[HSE06 at r²SCAN's lattice] zinc-blende CdTe, hydrogen at an interstitial site, -1 charge state, C_2v configuration: mean distance from H to 2 Cd neighbours (for the defect's H, 64-site cell, one k-point) = 1.959 Å